HISS + transition-state theory with a kT/h prefactor predicts that a Ge dangling bond (backed by two Ge and one Si) near the interface of SiO2 on relaxed Si0.25Ge0.75(001) (0.5 Å into the Si0.25Ge0.75 from interface 2, total charge 0, reaction: Ge• + NH3 → Ge-NH2 + H) (remark: one path at one site in one model; the bonds that change differ from those named; the released atom ends up bonded, not free; an end point may not be fully relaxed; the reactants have a lower arrangement; not checked against measurements) has a log10 of the zero-point-corrected forward rate per second (at 125 °C) of 1.0 and a log10 of the zero-point-corrected forward rate per second (at 400 °C) of 6.1.